Task: estimate the r2SCAN meta-GGA result for an O atom (bonded to 1 In and 3 Zn; to 2 In and 3 Zn without the defect; 3.56 Å from the defect) at interstitial H (charge -1; as a hydroxyl; nearest metals In at 2.3 Å, Zn at 2.4 Å, Zn at 2.6 Å, In at 2.7 Å and Zn at 2.7 Å) in amorphous indium-zinc oxide (1:3 In:Zn) (remark: such values missed their lab check; a learned potential made the glass; it may ionize in a larger cell; metals trap two of the electrons, and in HSE06 such forms are almost never as stable as charge +1).
Answer: C_Q(¹⁷O) 0.99 MHz and electric field gradient asymmetry parameter 0.45